According to transition-state theory on HSE06-D3(BJ)//r2SCAN+rVV10 with a CCSD(T) cluster correction, the reaction SiH3(g) + Cl* → SiH3Cl(g) (abstraction by a radical) at a surface Si atom on chlorine-covered (111) surface of silicon (slab area 1.15 nm² per cell) (remark: r2SCAN+rVV10 missed its lab check on barriers; a barrierless path may exist) has a log10 reaction rate (s⁻¹ per free site, from the gas, 1 Torr, 400 °C) of 2.3, a log10 reaction rate (s⁻¹ per free site, from the gas, 1 Torr, 600 °C) of 2.8, a log10 reaction rate (s⁻¹ per free site, from the gas, 1 Torr, 800 °C) of 3.2 and a log10 reaction rate (s⁻¹ per free site, from the gas, 1 Torr, 1000 °C) of 3.4.